{"formula": "RuCp2 adsorbed on hydroxylated monoclinic HfO2(-111), with 2.3 terminal OH and 2.3 bridging OH per nm²", "case": "non-dissociative adsorption, θ = 0.76 nm⁻²", "xc": "RPA+rSE@PBEsol//r2SCAN+rVV10", "remark": "not checked against measurements", "adsorption energy (negative if bound) [eV]": -0.78}